First-principles data

an extra Re atom in amorphous W64B20N16, relaxed from the largest voids, mean over sites by r2SCAN meta-GGA (remark: a learned potential made the glass) → net Bader charge on Re at the saddle point of the lowest-barrier jump 0.01 e, Bader atomic volume of Re at the saddle point of the lowest-barrier jump 16.3 Å^3, local magnetic moment of Re at the transition state of the lowest-barrier jump 0 μB, distance from Re to its nearest atom at the easiest hop's saddle 2.09 Å
Ge(100)-(2×1) passivated with one Cl per dimer atom (two per dimer), 1.28 nm² cell by r2SCAN+rVV10 → valence-band maximum (VBM) of the upper half-slab on the absolute vacuum scale -6.40 eV, LUMO level of the upper half of the slab relative to vacuum -5.08 eV
pristine In0.5Ga0.5As(110), etch step (*AsH)(*Cl)GaCl2 → the surface without it + GaCl3(g) (GaCl3 leaving; once the site has reacted with 3 HCl), 1.46 nm² cell by HSE06-D3(BJ)//r2SCAN+rVV10 (remark: its k-points omit Γ, so the gap may be too wide; the alloy is an ordered stand-in) → calculated band gap of the thin slab before the reaction step, including surface states 2.06 eV, pre-reaction highest occupied energy level of the slab with respect to vacuum -6.11 eV, vacuum-referenced lowest unoccupied eigenvalue of the slab prior to the step -4.06 eV, calculated post-step slab gap (thin slab, incl. surface states, free of gaseous products) 2.01 eV, E_HOMO of the reacted slab (E_vac = 0, any gas product removed) -5.29 eV, slab LUMO energy vs. vacuum after reaction, with any gas-phase product removed -3.27 eV
surface step AlH(CH3)2(ads) → AlH(CH3)(ads) + CH3(ads) on Al/Ni-terminated NiAl(110) with a preadsorbed Cp coverage of 2.4 nm⁻², 1.64 nm² cell by harmonic transition-state theory on r2SCAN+rVV10//rev-vdW-DF2 (remark: the same calculation in rev-vdW-DF2 missed its lab check on clean surfaces' barriers; the search may have missed a lower arrangement of the layer; any barrier to entering the layer is left out) → decadic logarithm of the reactive sticking coefficient at 300 °C in the absence of blocking by the layer 0.0
reaction Ru(C2H5)Cp(CO)2* → Ru(C2H5)(CO)2* + (Cp)* on Ru(0001) precovered with 10.1 H per nm², 1.59 nm² cell by harmonic transition-state theory on RPBE//rev-vdW-DF2 (remark: the barrier may be too high, as the path starts above the reactants' lowest state; the search may have missed a lower arrangement of the layer; DFT didn't follow the whole path; may be too fast, as any rise to the separated fragments isn't counted) → base-10 logarithm of the forward reaction rate constant in s⁻¹ at 200 °C -2.8, base-10 logarithm of the forward reaction rate constant in s⁻¹ at 300 °C -0.1, base-10 logarithm of the forward reaction rate constant in s⁻¹ at 400 °C 1.8, decadic logarithm of the reactive sticking coefficient at 300 °C in the absence of blocking by the layer -19.6
a single Cr adatom on Si(111), with one F on each top Si atom by HSE06//r2SCAN+rVV10 (remark: the same calculation in r2SCAN+rVV10 missed its lab check on barriers; the program warned about an electronic state; an idealized termination) → hopping barrier along the easiest diffusion direction 0.112 eV
monoclinic ZrO2, Al atom occupying a Zr lattice site neighboring a Ga atom occupying a Zr lattice site, charge -1, spin 1/2, about C1 symmetry, nucleus: Zr with 7 O at 2.05 to 2.28 Å, 3.44 Å from the atom with the most spin by PBEsol on HSE06 geometries (remark: this charge is never the stable one) → e²qQ/h (⁹¹Zr) -25.5 MHz, spin density integrated over the atom's Voronoi cell 0.000 electrons
α-MoO3 [Pnma], Au atom occupying a Mo lattice site by r2SCAN+rVV10 with HSE06 band edges (remark: spin-orbit coupling matters here, and is left out; less sure for a partly filled d or f shell; a charge may not be stable; an unsure finite-size correction; the carriers may be the host's own; the host's gap is unsure) → transition level ε(-4/-5) measured from the VBM 3.18 eV, transition level ε(-4/-5) measured down from the CBM 0.06 eV
W [Im-3m], W-site Re impurity at the mixed dislocation (b = 1/2⟨111⟩, character angle 71°), Burgers vector 1/2⟨111⟩, line along ⟨111⟩, glide plane (110), one defect per 8.2 Å of line by RPBE on PBEsol geometries (remark: the same calculation in r2SCAN missed its lab check) → dislocation binding energy E_b (E_b > 0 means attraction) 0.48 eV
α-Al2O3, Y atom occupying an Al lattice site neighboring an Y atom occupying an Al lattice site, charge +1, spin 1/2, about C1 symmetry, nucleus: Al with 6 O at 1.82 to 2.01 Å, 2.01 Å from the atom with the most spin by r2SCAN on HSE06 geometries (remark: the isotropic part lacks core polarization) → ²⁷Al isotropic hyperfine coupling constant -11.9 MHz, b(²⁷Al) = (A_∥ − A_iso)/2 1.60 MHz
amorphous indium-zinc oxide (1:1 In:Zn), O atom (bonded to 3 In and 1 Zn; 2.82 Å from the defect) at an O vacancy holding two H (charge 0; as two H on metals; the missing O was bonded to 3 In; nearest metals In at 1.9 Å, In at 2.3 Å, In at 2.4 Å, Zn at 3.2 Å and Zn at 3.3 Å) by HSE06 on r2SCAN geometries (remark: such values missed their lab check; a learned potential made the glass; includes a lasting rearrangement of the glass) → NQCC C_Q for ¹⁷O 3.08 MHz
amorphous gallium-zinc oxide (2:1 Ga:Zn), O atom (bonded to 2 Ga and 1 Zn; 3.34 Å from the defect) at an O vacancy with one H 2.5 Å away (charge -1; as H on metal; the missing O was bonded to 2 Ga and 2 Zn; the metals nearest to the vacant site are Zn at 1.6 Å, Ga at 2.1 Å, Ga at 2.2 Å, Zn at 2.4 Å and Ga at 3.6 Å) by r2SCAN meta-GGA (remark: such values missed their lab check; a learned potential made the glass; metals trap two of the electrons) → NQCC C_Q for ¹⁷O 5.63 MHz, asymmetry parameter η of the electric field gradient tensor 0.13
Ga/V co-substituted HfO2 (monoclinic, P21/c) with cation fractions of 9.38% and 9.38%, respectively, stress-free, one quasi-random Hf26Ga3V3O64 cell by r2SCAN+rVV10 → volumetric mass density 9.254 g/cc, effective phonon frequency of the polar modes 322 cm⁻¹
adsorbate-free Ir(111) surface, ordered monolayer of the phosphonic acid C8H19O3P (R-PO(OH)2 → RPO3* + H2, R = octyl), 5.24 molecules per nm², 1 per cell by optB88-vdW on rev-vdW-DF2 geometries (remark: not checked against measurements; a thicker slab probably binds a little more strongly) → reaction energy per molecule relative to the uncoated surface and gas-phase molecules (negative = favorable) -1.80 eV
solid Zr(C11H19O2)4 (C11H19O2 has SMILES CC(C)C(=O)C=C([O-])CC(C)(C)C), molecular crystal, space group C2/c, 2 formula units per primitive cell, hypothetical packing copied from the Hf analogue by PBE0-D4//rev-vdW-DF2 (remark: the same calculation in rev-vdW-DF2 missed its lab check on differences between like compounds) → E_sub (no ZPE or thermal corrections) 161.2 kJ mol⁻¹, ΔH_sub(298 K) 159.1 kJ mol⁻¹, ΔE_disp (D4 part of the static sublimation energy) 201.3 kJ mol⁻¹
amorphous 1:4:1 indium-gallium-zinc oxide, O atom (neighbours Ga at 1.89 Å (which has 5 O), Ga at 2.01 Å (6 O), In at 2.22 Å (5 O)), defect-free, quenched sample 2, 1 eV broadening, energy scale calibrated to ZnO's measured peak by r2SCAN with a full core hole (remark: such values missed their lab check; a learned potential made the glass) → O K-edge XANES onset energy at σ = 0.25 Mb 531.92 eV, spectral centroid E_c of the oxygen K-edge absorption in the range 528 to 548 eV 538.60 eV, O K-edge XAS peak position (1st of 3 peaks) 534.7 eV, hν at the 2nd of 3 O K-edge absorption maxima 539.4 eV, E_peak (O K-edge absorption, peak 3 of 3) 541.1 eV
amorphous SiOₓ with x = 1.75 (modelled as Si40O70), reaction Si-Si + H2 → Si-H + H-Si of one molecule with one Si-Si bond, at one 2.37 Å bond picked for a low transition state and for a low product, with the attacked Si bonded to 3 O and 1 Si, and the leaving Si to 3 O and 1 Si at angles of 107°, 110° and 112° to the bond, in the product by r2SCAN+rVV10 (remark: the glass is a bond-switching model) → distance of the leaving Si from the Si under attack 3.52 Å, distance of the molecule's attacking hydrogen atom from the attacked silicon atom 1.46 Å, distance of the transferred hydrogen from the incoming molecule's attacking hydrogen 2.20 Å, distance between the leaving Si and the transferred H 1.45 Å
an extra Al atom in hydrogenated amorphous silicon, with 10% H, charge +1, mean over cells by r2SCAN meta-GGA (remark: not checked against measurements; a learned potential made the glass; a saddle is unconfirmed; may be too low, as a lower state was found; a lower path may be missing) → barrier to diffuse 10 Å from its lowest-energy site 1.82 eV
SiH2Cl2* → SiH2Cl* + Cl* on Si-terminated PtSi(011) (b < a < c) with 5.1 F nm⁻² preadsorbed, 1.58 nm² cell by r2SCAN+rVV10//rev-vdW-DF2 (remark: the same calculation in rev-vdW-DF2 missed its lab check on clean surfaces' barriers; it binds differently on the clean surface) → difference in gas-referenced transition-state energy between the covered and clean surfaces (covered − clean) 1.37 eV
antimony-doped 2H-MoTe2 (P63/mmc) at a doping concentration of 1.6×10²¹ cm⁻³ (6.25% of Te sites), bulk layered crystal, periodic array of neutral dopants, at the undoped r2SCAN+rVV10 lattice, site symmetry 3m by r2SCAN+rVV10 (remark: not checked against measurements) → average bond length around Sb 2.736 Å, displacement of the Sb atom from its ideal lattice site 0.11 Å, average distance from the original host atom to its nearest neighbors before substitution 2.722 Å
antipolar Pbca HfO2 (001) slab in vacuum (6 cation layers), indexed on a 10.0 × 5.2 × 5.0 Å cell, bare, doped with 2 Gd for Hf and 1 O vacancy per 52 Å² cell, dopants in the outermost cation layer by one-shot HSE06 on r2SCAN+rVV10 orbitals and geometries (remark: not checked against measurements; the k-mesh can miss a band edge; 4f levels left out) → ionisation potential of the dopant-side surface 6.06 eV, ionization energy at the surface far from the dopants 7.84 eV, electron affinity (EA) at the face closest to the dopants 1.62 eV, electron affinity (EA) at the face farther from the dopants 3.40 eV, calculated band-gap energy (counting any surface states) 4.44 eV
ferroelectric orthorhombic HfO2, Al atom occupying a Hf lattice site neighboring a H interstitial, charge -1, spin 1/2, about C1 symmetry, nucleus: Hf with 7 O at 2.03 to 2.27 Å, 5.91 Å from the atom with the most spin by DD-PBE0 on HSE06 geometries (remark: hardly checked against measurements for such a metal; this charge is never the stable one; the electron may be partly the host's own; the orbital term is left out, and may be large; the isotropic part lacks core polarization) → ¹⁷⁷Hf isotropic hyperfine parameter a_iso 13.5 MHz, axial part (A∥ − A_iso)/2 of the ¹⁷⁷Hf hyperfine tensor 0.39 MHz
SiH4* dissociation into SiH3* + H* on the Mo(110) surface at an acac coverage of 2.3 nm⁻², 1.75 nm² cell, acac: acetylacetonate by optB88-vdW//rev-vdW-DF2 (remark: not checked against measurements; an adsorbed state may be short-lived; it may split as it lands; the layer has a lower arrangement that the search missed) → ΔE_rxn (species adsorbed separately) -0.21 eV
the gas-phase insertion Nb(CH3)3Cl2 + SiCl2 → Nb(SiCl3)(CH3)3Cl by PW6B95-D3(BJ)//ωB97X-D3(BJ) (remark: the same calculation in ωB97M-V missed its lab check on transition metals' reaction enthalpies) → ΔH of reaction at 298 K -99.0 kJ mol⁻¹